crystal, symmetry, theory, cell volume per atom [Å3/atom]
Zr4Ag, I4/mmm, MACE-MPA-0 (machine-learned potential), 22.1